{"compound": "HCl* on Al/Ni-terminated NiAl(110) precovered with 8.5 O*/nm²", "system": "lateral cell area: 0.94 nm²", "method": "optB88-vdW//rev-vdW-DF2", "remark": "the same calculation in rev-vdW-DF2 missed its lab check on clean surfaces", "adsorption energy (negative if bound) [eV]": -0.33, "change in adsorption energy from the clean surface (positive if weaker) [eV]": -0.06}
{"compound": "RhAl", "space_group": "Pm-3m", "system": "Ru on Rh's site at the antiphase boundary on (110), with a shift of 1/2[1-11], after sliding sideways from the ideal structure", "method": "DFT-r2SCAN", "Bader charge of Ru (on the site nearest the fault plane) [e]": -2.35, "distance from Ru to its nearest atom (on the site nearest the fault plane) [Å]": 2.524, "Bader charge of Ru (far from the fault) [e]": -2.42, "distance from Ru to its nearest atom (far from the fault) [Å]": 2.558, "relaxation volume (far from the fault) [Å³]": -0.5}
{"compound": "the gas-phase dissociation CuF(dmap) → CuF + dmap", "system": "dmap: 1-dimethylamino-2-propoxo", "method": "B2GP-PLYP-D3(BJ)//ωB97X-D3(BJ)", "remark": "not checked against measurements", "bond dissociation energy at 0 K [eV]": 3.08}
{"compound": "NH3 adsorbed on Ru(0001) precovered with 1.3 dmbd per nm²", "system": "1.59 nm² cell, dmbd: 2,3-dimethylbutadiene", "method": "rev-vdW-DF2", "shortest bond from adsorbate N to surface Ru [Å]": 2.20, "N-H bond length within the adsorbate [Å]": 1.02}
{"compound": "zincite (zinc oxide)", "system": "N_O defect, M_tot = 1 μ_B at q = 0, M_tot = 0 μ_B at q = -1", "method": "DFT-r2SCAN", "remark": "this level is far from its measurements; such values missed their lab check", "relaxation energy (charge 0, from the geometry of charge -1) [eV]": 0.44, "Huang Rhys factor (charge 0, from the geometry of charge -1)": 13, "effective phonon energy (charge 0, along the 0/-1 configuration coordinate) [meV]": 23, "relaxation energy (charge -1, from the geometry of charge 0) [eV]": 0.52, "Huang Rhys factor (charge -1, from the geometry of charge 0)": 16, "effective phonon energy (charge -1, along the 0/-1 configuration coordinate) [meV]": 25}
{"compound": "gas-phase dissociative electron attachment e⁻ + SiMe2(OSiMe3) → SiMe2 + OSiMe3⁻", "method": "PBE0-D3(BJ)//ωB97X-D3(BJ)", "remark": "not checked against measurements", "thermochemical threshold energy at 0 K [eV]": 1.84}
{"compound": "(0001)-oriented β-Si3N4 surface functionalized with chlorine at 6.0 atoms/nm² and NH at 6.0 groups/nm²", "system": "reaction Cl* + BuSH → SBu* + HCl (BuSH = butanethiol), 1.50 nm² surface unit cell, gas-phase pressure of 10 Pa", "method": "transition-state theory on rev-vdW-DF2//r²SCAN+rVV10", "remark": "this method missed its lab check on sticking probabilities", "log10 of the net rate per site in s⁻¹, ignoring competing reactions (150 °C)": -19.5, "log10 of the net rate per site in s⁻¹, ignoring competing reactions (250 °C)": -16.0, "log10 of the net rate per site in s⁻¹, ignoring competing reactions (350 °C)": -13.7, "log10 of the net rate per site in s⁻¹, ignoring competing reactions (450 °C)": -12.0}
{"compound": "amorphous Al2O3 with 7.2 OH per nm²", "system": "reaction O-H* + Zr(NMe2)4 → O-Zr(NMe2)3* + HNMe2 (Zr(NMe2)4 = tetrakis(dimethylamido)zirconium), 1.11 nm² cell, gas at 10 Pa", "method": "transition-state theory on rev-vdW-DF2//r²SCAN+rVV10", "remark": "this method missed its lab check on sticking probabilities; crowded by its periodic images; one patch of a glass that a learned potential made; the slab has a lower form", "log10 of the reverse rate constant in s⁻¹ (250 °C)": 5.5, "log10 of the reaction probability per collision (250 °C)": 0.0}
{"compound": "Mo(NH3)Cl2(ad) → Mo(HCl)(NH2)Cl(ad) step on the Mo/N termination of β-Mo2N(001)", "method": "harmonic transition-state theory on rev-vdW-DF2", "remark": "this method missed its lab check on barriers", "log10 of the forward rate constant in s⁻¹ (200 °C)": -3.1, "log10 of the forward rate constant in s⁻¹ (300 °C)": -0.3, "log10 of the forward rate constant in s⁻¹ (400 °C)": 1.6, "log10 of the backward rate constant in s⁻¹ (300 °C)": 10.2}
{"compound": "zinc-blende SiGe", "space_group": "F-43m", "system": "P on Ge's site, an ordered alloy, in its lowest form at each charge", "method": "DFT-HSE06", "remark": "not checked against measurements", "isotropic principal value of the elastic dipole (positive if it expands the crystal) (charge +1, Fermi level at the valence band top) [eV]": -2.8}
{"compound": "amorphous HfO2 with 6.7 OH/nm²", "system": "reaction [C4H12NSi]* + Ru(tmm)(CO)3 → [C4H12NSi]Ru(tmm)(CO)2* + CO (Ru(tmm)(CO)3 = tricarbonyl(trimethylenemethane)ruthenium) at a full inhibitor layer of bis(dimethylamino)dimethylsilane (bound by SiMe2(NMe2)2 + H* → SiC4H12N* + C2H7N; 1.7 per nm²), slab cell with a surface area of 1.19 nm²", "method": "r²SCAN+rVV10", "remark": "not checked against measurements; one patch of a glass that a learned potential made", "reaction energy (from the separated reactants to the adsorbed products) [eV]": 1.12, "reaction energy (from the separated reactants to the separated products) [eV]": 1.12}
{"compound": "ZB indium phosphide", "system": "Co_In defect, defect density 1e20 cm-3, -1 charge state, 3 unpaired spins, electron-phonon scattering not included", "method": "r²SCAN + T-matrix and Boltzmann transport", "remark": "this method missed its lab check on dopants that give free carriers; the defect's scattering is probably a little low; leaves out scattering by the defect's spin or reorientation", "mean phonon-defect scattering rate (0.5 THz) [ns⁻¹]": 0.022, "mean phonon-defect scattering rate (1 THz) [ns⁻¹]": 0.53, "mean phonon-defect scattering rate (1.5 THz) [ns⁻¹]": 4.9, "mean phonon-defect scattering rate (2 THz) [ns⁻¹]": 28, "mean phonon-defect scattering rate (3 THz) [ns⁻¹]": 87}
{"compound": "CoSi2", "space_group": "Fm-3m", "system": "free-standing 1.24 nm thick (100) film, 9 atomic layers, both faces Si-terminated, with 7.1 F atoms/nm² adsorbed in an ordered layer on the top face", "method": "DFT-r2SCAN", "relaxed interlayer spacing (layers 1 and 2 from the top) [Å]": 1.230, "relaxed interlayer spacing (layers 2 and 3 from the top) [Å]": 1.385, "relaxed interlayer spacing (layers 3 and 4 from the top) [Å]": 1.317}
{"compound": "low-density a-InGaZnO4 model with ρ = 5.24 g·cm⁻³", "system": "O atom (bonded to 1 Ga and 2 Zn at 1.84 to 1.92 Å), non-defective cell, melt-quench realization 4", "method": "HSE06 on r²SCAN geometries", "remark": "such values missed their lab check; a learned potential made the glass", "quadrupole coupling C_Q of ¹⁷O [MHz]": 5.51}
{"compound": "the gas-phase reaction HfCpCl3 → HfCl3 + Cp", "method": "PBE0-D3(BJ)", "remark": "not checked against measurements", "reaction enthalpy at 298 K [kJ/mol]": 425.4, "reaction entropy at 298 K and 1 bar [J/(mol K)]": 215}
{"compound": "the aqueous cleavage of the Si-Sb bond of SiH2(OH)-SbH2 (a cluster model of antimony-doped silicon) by water", "system": "3 further explicit waters, in pure water, direct path with no adduct", "method": "PBE0-D3(BJ)/SMD//B3LYP-D4", "remark": "this method missed its lab check; the change with temperature is unreliable", "log10 of the Eyring rate per bond in s⁻¹ (80 °C, in pure water)": 2.8, "log10 of the Eyring rate per bond in s⁻¹ (160 °C, in pure water)": 3.3}
{"compound": "the reaction CH2NH* → CH2* + NH* on Co(0001)", "method": "harmonic transition-state theory on rev-vdW-DF2", "remark": "this method missed its lab check on barriers", "log10 of the forward rate constant in s⁻¹ (200 °C)": 5.0, "log10 of the forward rate constant in s⁻¹ (300 °C)": 6.5, "log10 of the forward rate constant in s⁻¹ (400 °C)": 7.5, "log10 of the backward rate constant in s⁻¹ (300 °C, per site at unit coverages)": 2.0, "log10 of the reaction probability per collision from the gas (300 °C)": 0.0}
{"compound": "Al(NMe2)3 adsorbed on bare Mo(110)", "system": "molecular adsorption, coverage 0.89 nm⁻²", "method": "r²SCAN+rVV10", "remark": "some Bader basins are ill defined", "net Bader charge on the adsorbate [e]": -0.30}
{"compound": "cuprous oxide", "space_group": "Pn-3m", "system": "Al_Cu defect", "method": "DFT-HSE06", "distance from the Al atom to its nearest neighbour, O (charge +2) [Å]": 1.73, "displacement of the Al atom from the lattice site (charge +2) [Å]": 0.58, "distance from the Al atom to its nearest neighbour, O (charge +1) [Å]": 1.76, "displacement of the Al atom from the lattice site (charge +1) [Å]": 0.58, "distance from the Al atom to its nearest neighbour, O (charge 0) [Å]": 1.78, "displacement of the Al atom from the lattice site (charge 0) [Å]": 0.54}
{"compound": "H-passivated Si(001)-2×1, except at the reaction site, with a single Sb atom in the closest non-bonded top-layer site of the same type", "system": "reaction SiHCl3(g) → SiHCl2* + Cl* (dissociative adsorption) at the two atoms of one dimer (bare Si and bare Si), Sb site unoccupied by H, 2.36 nm² periodic cell", "method": "transition-state theory on rev-vdW-DF2//r²SCAN+rVV10", "remark": "r2SCAN+rVV10 missed its lab check on barriers", "log10 of the rate of crossing the barrier in s⁻¹ (from the gas at 1 Torr, per free site, 400 °C)": 2.1, "log10 of the rate of crossing the barrier in s⁻¹ (from the gas at 1 Torr, per free site, 600 °C)": 1.9, "log10 of the rate of crossing the barrier in s⁻¹ (from the gas at 1 Torr, per free site, 800 °C)": 1.9, "log10 of the rate of crossing the barrier in s⁻¹ (from the gas at 1 Torr, per free site, 1000 °C)": 1.9, "log10 of the rate constant of crossing the barrier in s⁻¹ (from the adsorbed state, 400 °C)": 10.4, "log10 of the rate constant of crossing the barrier in s⁻¹ (from the adsorbed state, 600 °C)": 10.7}
{"compound": "CsCl-type RuAl(110) under a thin melt-quenched SiC layer", "system": "layer of 44 atoms per nm², mean of 2 samples, 101 Å² surface cell", "method": "PBEsol + Boltzmann transport", "remark": "the same calculation in r2SCAN missed its lab check on pure metals; a learned potential made the layer", "diffuseness 1 - p of electron scattering (share of drift momentum lost, 0 if specular)": 0.499, "added resistivity times thickness per surface of a thick film (averaged over current directions) [μΩ cm nm]": 5.42, "added resistivity times thickness per surface of a thick film (current along [001]) [μΩ cm nm]": 2.10, "added resistivity times thickness per surface of a thick film (current along [1-10]) [μΩ cm nm]": 8.76}
{"compound": "Co + Mo system (two neutral atoms in free space)", "system": "pair energy minus the sum of the isolated-atom energies, lowest state found", "method": "scalar-relativistic LDA", "remark": "not checked against measurements", "interaction energy (1.2 Å apart) [eV]": 30.63, "interaction energy (1.3 Å apart) [eV]": 15.61, "interaction energy (1.4 Å apart) [eV]": 6.750, "interaction energy (1.5 Å apart) [eV]": 1.670, "interaction energy (1.6 Å apart) [eV]": -1.162, "interaction energy (1.8 Å apart) [eV]": -3.361}
{"compound": "Hg2 Pt1", "space_group": "P4/mmm", "system": "r²SCAN geometry", "method": "DFT-HSE06", "remark": "the lattice has imaginary phonons at 295 K in one or more functionals", "product ρλ of resistivity and mean free path (constant mean free path, along a) [×10⁻¹⁶ Ω m²]": 11.9, "product ρλ of resistivity and mean free path (constant mean free path, along c) [×10⁻¹⁶ Ω m²]": 18.2, "product ρλ of resistivity and mean free path (constant mean free path, from the conductivity's mean over directions) [×10⁻¹⁶ Ω m²]": 13.5}
{"compound": "Al-for-Si substitution at an undercoordinated Si site (three Si–N back bonds, one dangling bond) near the interface in SiO2-capped Si3N4", "system": "2.0 Å deep in a-Si3N4, measured from interface 1", "method": "DFT-HSE06", "remark": "one site in one model", "net spin moment (charge state -3) [μB]": 1, "length of the Al atom's shortest bond, to N (charge state -3) [Å]": 1.847, "intrinsic atomic orbital (IAO) charge of the Al atom (charge state -3) [e]": 0.68, "largest Hirshfeld spin of one atom, on Al (charge state -3) [μB]": 0.61}